Computed values

r²SCAN+rVV10 run on TiBr4 on hydroxylated monoclinic ZrO2(-111) with 4.5 bridging OH per nm², coverage 0.75 per nm², intact (remark: a bond of the surface opens) finished: deformation energy of the surface = 2.11 eV, deformation energy of the adsorbate = 2.31 eV, interaction energy of the deformed adsorbate and surface = -7.20 eV, nonlocal dispersion term of the adsorption energy = -0.64 eV, zero-point energy change on adsorption = 0.02 eV, highest harmonic wavenumber of the adsorbate = 363 cm-1
HSE06 + Boltzmann transport with a constant mean free path run on tetragonal CaPd2As2 in I4/mmm, r2SCAN structure (remark: the same calculation in r2SCAN missed its lab check) finished: ordinary weak-field Hall coefficient at 295 K (negative if electron-like) (field along a) = -0.505 ×10⁻¹⁰ m³/C, ordinary weak-field Hall coefficient at 295 K (negative if electron-like) (field along c) = -0.310 ×10⁻¹⁰ m³/C, ordinary weak-field Hall coefficient at 295 K (negative if electron-like) (averaged over directions) = -0.440 ×10⁻¹⁰ m³/C
harmonic transition-state theory on r²SCAN+rVV10//rev-vdW-DF2 run on the reaction CH2NH* → CH2N* + H* on Al-terminated Al3Ti(110) (remark: the same calculation in rev-vdW-DF2 missed its lab check on barriers) finished: log10 of the forward rate constant in s⁻¹ (200 °C) = 6.4, log10 of the forward rate constant in s⁻¹ (300 °C) = 7.6, log10 of the forward rate constant in s⁻¹ (400 °C) = 8.5, log10 of the backward rate constant in s⁻¹ (300 °C, per site at unit coverages) = 2.4, log10 of the reaction probability per collision from the gas (300 °C) = 0.0
harmonic transition-state theory on rev-vdW-DF2 run on the reaction Ir(EtCp)(chd)* → Ir(cyclo[C(CHCH3)CHCHCHCH])(chd)* + H* on Ir(111) precovered with 7.4 O per nm², 1.61 nm² cell, chd: 1,3-cyclohexadiene (remark: this method missed its lab check on clean surfaces' barriers; includes a transfer of charge that depends on the cell, and is probably overstated; an adsorbed state may be short-lived; the barrier may be too high, as the path starts above the reactants' lowest state; may be too fast, as any rise to the separated fragments isn't counted) finished: log10 of the forward rate constant in s⁻¹ (200 °C) = 2.8, log10 of the forward rate constant in s⁻¹ (300 °C) = 4.4, log10 of the forward rate constant in s⁻¹ (400 °C) = 5.6
r²SCAN+rVV10 run on hydroxylated α-cristobalite SiO2(101) (single silanols, 4.9 OH/nm²), band of the bend of CH bonded to two C and Ru (mixed with the C-C stretch of CH bonded to two C and Ru; the 3rd highest in wavenumber of 5 such; 2 modes per cell) at the reacting site after the step O-H* + RuCp2 → O-Ru(C5H5)* + CpH, 1.6 nm² cell (remark: the product may have lower forms) finished: share of the named motion in the band = 80 %
HSE06 on r²SCAN geometries run on amorphous InGaZnO_x (In/Ga/Zn molar ratio 3/2/1), O atom (bonded to 2 In, 1 Ga and 1 Zn; 3.33 Å from the defect) at an O vacancy (charge +2; the missing O was bonded to 2 In and 1 Ga; nearest metals In at 2.2 Å, Ga at 2.3 Å, In at 2.6 Å, In at 3.0 Å and Ga at 3.4 Å) (remark: such values missed their lab check; a learned potential made the glass) finished: quadrupole coupling C_Q of ¹⁷O = 2.11 MHz
r²SCAN+rVV10 run on single Ga adatom on a free-standing pristine GaSe monolayer (remark: this method missed its lab check; may not be converged) finished: binding energy (at its deepest site, against the free atom, positive if bound) = 0.78 eV, energy relative to the free atom (at the transition state for passing through) = 0.69 eV, energy relative to bulk Ga (at its deepest site) = 2.25 eV, energy relative to bulk Ga (at the transition state for passing through) = 3.72 eV
LAK on r²SCAN geometries run on amorphous In-Zn oxide (In:Zn = 2:1), Zn atom (bonded to 4 O; 3.94 Å from the defect) at an O vacancy holding one H (charge -1; as H on metal; the missing O was bonded to 3 In and 1 Zn; nearest metals Zn at 1.8 Å, In at 1.8 Å, In at 2.2 Å, Zn at 2.9 Å and In at 3.2 Å) (remark: such values missed their lab check; a learned potential made the glass; it may ionize in a larger cell; metals trap two of the electrons, and in HSE06 such forms are almost never as stable as charge +1) finished: quadrupole coupling C_Q of ⁶⁷Zn = -15.6 MHz